Computed values

1. Mn2P (P-62m), spins ferromagnetic: LDA magnetic moment per atom 1.08 μB/atom
2. TaTe4 (P4/mcc), -1.2% biaxial strain in the (001) plane: PBEsol εzz (z normal to the (001) plane) 0.262 %
3. AgInPBr (I212121), at 2 GPa: PET-MAD-S 1.6 (machine-learned potential) mean atomic volume 26.9 Å3/atom
4. TiO2 (Fd-3m), +2.4% biaxial strain in the (001) plane: PBEsol (remark: without LO-TO splitting) highest optical phonon frequency at Γ 974 cm⁻¹ [observed: unstrained TiO2 (rutile, P42/mnm): highest zone-centre phonon 826 cm⁻¹ (single crystal, B2g mode)]
5. NaTaN2 (R-3m): HSE06@PBE calculated VBM–CBM gap 2.33 eV
6. KLaHf2O6 (Pmm2): MACE-MPA-0+D3(BJ) (machine-learned potential) minimum optical phonon frequency ω_min at the Γ point (imaginary modes negative) 39.63 cm⁻¹
7. HfSSe, 2D sheet: rSCAN hole effective mass (harmonic mean over directions) 0.226 m_0
8. rocksalt niobium(IV) carbide: revPBE elastic stiffness constant C44 164.1 GPa, Poisson's ratio (Voigt–Reuss–Hill average) 0.227, longitudinal acoustic velocity (polycrystalline average) 8.589 km s⁻¹, S-wave velocity of the polycrystalline material 5.104 km s⁻¹, elastic Debye temperature θD 747.7 K [observed: C44 150 GPa (rock salt, single crystal), Poisson's ratio 0.22 (cubic, 293 K), Debye temperature 740 K (NaCl type, from elastic constants)]
9. trigonal Al₂PAs (P3m1): PBEsol GH 40.96 GPa, E_VRH 104.8 GPa, elastic stiffness constant C11 139.8 GPa, elastic stiffness constant C12 55.54 GPa, elastic stiffness constant C13 40.76 GPa
10. monoclinic GaVTe₄ (P2/m): optB88-vdW (remark: doubtful: it includes the strain energy of another functional's geometry) formation energy -0.16 eV/atom
11. trigonal AlGaN₂ (P3m1): PBEsol elastic stiffness constant C33 376.4 GPa, elastic stiffness constant C44 98.09 GPa, Poisson's ratio (Voigt–Reuss–Hill average) 0.259, HV (empirical estimate) 16.96 GPa, longitudinal acoustic velocity (polycrystalline average) 8.532 km s⁻¹, S-wave velocity of the polycrystalline material 4.868 km s⁻¹
12. hexagonal Mn₃Ni₃SbP₂ (P-6): PBE mean atomic volume 12.7 Å3/atom
13. rhombohedral VGe₂Sb (R3m): r2SCAN formation energy 0.24 eV/atom
14. monoclinic Pb₂CGe (Cm): PET-MAD-S 1.6 (machine-learned potential) mean atomic volume 24.8 Å3/atom
15. B20 PtAl (P2₁3): TPSS (remark: doubtful) D(E) averaged from about 0.2 eV below to about 0.2 eV above EF 0.176 states/eV per atom
16. FeNiTe2 (P-3m1), -3.6% biaxial strain in the (11-20) plane: PBE mean atomic volume 17.7 Å3/atom